First-principles data

HSE06@PBE run on cubic CsPbCl3 in Pm-3m (remark: doubtful: the k-mesh, or the interpolation on it, may be too coarse) finished: calculated band gap E_g = 2.5 eV
GGA-PBE run on WSSe, ultrathin sheet finished: calculated band gap E_g = 1.8 eV